Simulation summary

Compound, Case, Functional, C-Co separation at the saddle point (bond formed in the reaction) [angstrom], Al-Cl separation at the saddle point (bond formed in the reaction) [angstrom], Interatomic Al-C distance in the activated complex (bond cleaved by the reaction) [angstrom], "Cl-Co distance at the transition state, a bond that the reaction breaks, shorter of two [angstrom]", "r‡(Cl-Co), longer of two cleaved bonds [angstrom]", Lower bound on the imaginary frequency of the transition state [cm-1]
CoCl₂ surface with (101̄4) orientation, "ligand transfer Cl* + Al(CH3)3 → CH3* + AlCl(CH3)2, which hands CH3 to a top Co atom (originally bonded to 5 Cl), 1.49 nm² supercell", r2SCAN+rVV10, 2.00, 2.23, 3.07, 2.45, 2.74, 94